First-principles data

Q: What does PBEsol give for Nb$_2$Hf$_2$C$_3$N (Pmmm, orthorhombic)?
A: The Debye temperature Θ$_D$ from the average sound velocity is 621.8 K.

Q: What does TPSS give for Hf3NbCN3 (P3m1) (on the lattice of Hf3ZrCN3)?
A: The density of states within about 0.2 eV of the Fermi energy is 0.232 states/eV per atom.